[r2SCANh] triclinic C₁₆H₂₂S₈ [P-1]: calculated energy band gap = 1.61 eV